DFT results

Q: What does DFT-PBEsol give for TiNbO4 [I-4m2, #119] (pressure: 7.5 GPa)?
A: The lattice constant a is 3.909 Å, the lattice constant c is 8.835 Å, the density is 5.036 g/cm³, the mean distance to the nearest neighbour is 1.965 Å, the shortest distance from O to its first shell of neighbours is 1.964 Å and the longest distance from O to its first shell of neighbours is 2.015 Å.

Q: What does r²SCAN+D3(BJ) give for GeSSe [P3m1]?
A: The shear modulus (Hill average) is 25.07 GPa, the Young's modulus (Hill average) is 62.29 GPa, the elastic constant C11 is 152.7 GPa, the elastic constant C12 is 44.25 GPa and the elastic constant C13 is 11.09 GPa.

Task: estimate the PBE+D3(BJ) result for ZrSeTe [P-6m2] (+2% uniaxial strain along [11-20]).
Answer: volume 26.8 Å³/atom

Q: What does DFT-PBEsol give for δ-tungsten mononitride (under biaxial strain of -2.25% in the (0001) plane, other dimensions fixed)?
A: The mean distance to the nearest neighbour is 2.157 Å, the shortest distance from W to its first shell of neighbours is 2.157 Å and the longest distance from W to its first shell of neighbours is 2.157 Å.

Task: estimate the DFT-HSE06 result for MgAgP [Pnma] (+1.5% biaxial strain in the (001) plane) (remark: doubtful: the step to a band edge, which was taken from another method's bands, may not hold here).
Answer: theoretical band gap 0.00 eV

Task: estimate the DFT-PBEsol result for PdCoSi4 [P4/mmm, #123] (under biaxial strain of +2.25% in the (001) plane, other dimensions fixed).
Answer: lowest optical phonon at the zone centre (negative if imaginary) 137.5 cm⁻¹

Task: estimate the MACE-MPA-0 (machine-learned potential) result for LiAlGe [F-43m, #216].
Answer: shear modulus (Hill average) 32.91 GPa, Young's modulus (Hill average) 82.87 GPa, elastic constant C11 98.87 GPa, elastic constant C12 36.51 GPa, elastic constant C44 34.12 GPa and Poisson's ratio (Hill average) 0.259

Q: What does CHGNet 0.3.0 (machine-learned potential) give for Li2TaNbO6 [R3, #146] ((0001) plane strained biaxially by +2%)?
A: The energy relative to the unstrained cell is 4.433 meV/atom and the mean in-plane stress, positive in tension is 3.036 GPa.

Task: estimate the DFT-PBE result for lanthanum yttrium sulfide [P3m1, #156].
Answer: elastic constant C33 63.87 GPa, elastic constant C44 35.95 GPa, Poisson's ratio (Hill average) 0.401, longitudinal speed of sound in a polycrystal 4.294 km/s, transverse speed of sound in a polycrystal 1.749 km/s and elastic Debye temperature 201.2 K

Task: estimate the MS2 result for Li3Al2NiO6 [C2/m] (remark: doubtful: it includes the strain energy of another functional's geometry).
Answer: formation energy -2.35 eV/atom

Task: estimate the DFT-PBE result for Ba2LaTaO6 [C2/m, #12].
Answer: mean distance from the La site to its 6 nearest neighbours 2.398 Å

Task: estimate the PET-OMat-S (machine-learned potential) result for In2Ga2AlAs5 [R3m, #160] (-0.5% [11-20] uniaxial strain).
Answer: volume 26.0 Å³/atom

Task: estimate the DFT-PBEsol result for layered lithium niobite ((11-20) plane strained biaxially by -0.5%) (remark: without LO-TO splitting).
Answer: highest zone-center phonon 709 cm-1

Task: estimate the DFT-PBEsol result for In3GaP3Sb [Pm] (-1% uniaxial strain along [010]).
Answer: volume 26.0 Å³/atom

Q: What does DFT-PBEsol give for Sc2YN3 [I4/mmm] (+0.8% biaxial strain in the (001) plane)?
A: The strain normal to the (001) plane is -0.379 %.

Task: estimate the rev-vdW-DF2 result for Au2TeO3 [Pma2].
Answer: theoretical smallest direct gap 0.804 eV

Q: What does PET-OMat-S (machine-learned potential) give for In3P2As [Imm2, #44] (+1.5% [100] uniaxial strain)?
A: The volume is 27.7 Å³/atom.

Q: What does DFT-PBEsol give for zinc-blende hafnium carbide (pressure: 8 GPa)?
A: The lattice constant a is 4.921 Å, the density is 10.62 g/cm³, the mean distance to the nearest neighbour is 2.131 Å, the shortest distance from Hf to its first shell of neighbours is 2.131 Å, the longest distance from Hf to its first shell of neighbours is 2.131 Å and the change in volume is -4.383 %.
In the lab, HfC (cubic, Fm-3m) at ambient pressure shows a density of 12.76 g/cm³ (theoretical density).

Task: estimate the DFT-PBEsol result for Hf2ZrNiSi4 [Pm, #6] (uniaxially strained by +2% along [010], zero transverse strain).
Answer: density of states within about 0.2 eV of the Fermi level 0.494 states/eV per atom, energy relative to the unstrained cell 4.662 meV/atom and uniaxial stress, positive in tension 4.689 GPa

Q: What does r²SCAN+D3(BJ) give for NbWMo2S8 [Pmm2, #25] ((010) plane strained biaxially by -2%)?
A: The volume is 17.6 Å³/atom.

Task: estimate the DFT (LDA) result for orthorhombic iron diselenide (remark: doubtful).
Answer: lowest optical phonon at the zone centre (negative if imaginary) 154.9 cm⁻¹

Task: estimate the RPBE result for YAlN2 [P-6m2, #187].
Answer: theoretical smallest direct gap 0.281 eV

Task: estimate the revTPSS result for ThCr2Si2-type SrPd2Sb2.
Answer: theoretical band gap 0.00 eV
Measurements on it find a band gap of 0 eV (ThCr2Si2 type, a metal, no gap).

Q: What does DFT-PBE give for ruthenium monosilicide [P63/mmc, #194] (pressure: 4.5 GPa) (remark: doubtful)?
A: The mean Fermi velocity is 2.346 10⁵ m/s.

Q: What does DFT-PBEsol give for Zr3Co3Ge2Si [P-6, #174]?
A: The density is 7.773 g/cm³, the mean distance to the nearest neighbour is 2.517 Å, the lattice constant a is 6.314 Å, the lattice constant c is 3.860 Å and the mean distance from the Zr site to its 7 nearest neighbours is 2.739 Å.

Q: What does DFT-PBEsol give for BaCaNI [Pmm2, #25] (pressure: 4 GPa)?
A: The longest distance from N to its first shell of neighbours is 2.464 Å and the change in volume is -10.24 %.

Q: What does SevenNet-l3i5 (machine-learned potential) give for Pt3Cd3Ga2 [Pmm2, #25]?
A: The volume is 18.9 Å³/atom.

Q: What does DFT (LDA) give for CeZr [R-3m, #166] (remark: doubtful: it includes the strain energy of another functional's geometry)?
A: The formation energy is 0.15 eV/atom.

Task: estimate the DFT-r2SCAN result for YNbO4 [P21/c] (+2.4% biaxial strain in the (001) plane, other dimensions held).
Answer: energy relative to the unstrained cell 16.89 meV/atom and mean in-plane stress, positive in tension 8.563 GPa

Task: estimate the DFT-PBE result for Mo3Fe3GaGe [Pm, #6].
Answer: formation energy 0.01 eV/atom

Q: What does PET-OMat-S (machine-learned potential) give for LiTiC2O6 [R32, #155]?
A: The bulk modulus is 66 GPa.

Task: estimate the rev-vdW-DF2 result for GeSi3C3Sn [P3m1, #156] (pressure: 3 GPa).
Answer: volume 13.9 Å³/atom